cluster of 6 Pt atoms on Ti(0001), lowest-energy isomer identified, without surface reaction by DFT (PBEsol) (remark: the same calculation in r2SCAN+rVV10 missed its lab check; includes a change of the slab's own moment; a larger cell may hold a lower, longer shape; the program warned about an electronic state; the slab's magnetism may be an artefact) -> energy per atom to break the cluster up completely into isolated adatoms on the surface -0.07 eV, single-atom removal energy, referenced to an isolated adatom on the surface -0.16 eV
Br–Pt pair (neutral atoms, isolated), lowest state found, impact parameter b = 0, vs. Ecm by scalar-relativistic PBE0 (remark: not checked against measurements) -> distance of closest approach r0 at E = 300 eV 0.935 Å, distance of closest approach r0 at E = 1000 eV 0.693 Å, distance of closest approach r0 at E = 3000 eV 0.510 Å